{"formula": "karrooite (MgO5Ti2)", "case": "(001) slab, 15.2 Å thin film", "xc": "DFT (PBE)", "ionisation energy [eV]": 6.12}
{"formula": "rhombohedral AsF6Rb", "sg": "R-3", "xc": "GLLB-SC", "calculated VBM–CBM gap [eV]": 9.51}